{"compound": "Ru at the Σ13 (510)[001] symmetric tilt grain boundary in fcc Cu", "system": "substituting for Cu, 1.02 solute atoms per nm²", "method": "GGA-PBEsol", "remark": "the functionals differ on the solute's moment", "moment on the Ru solute atom [μB]": 0.00}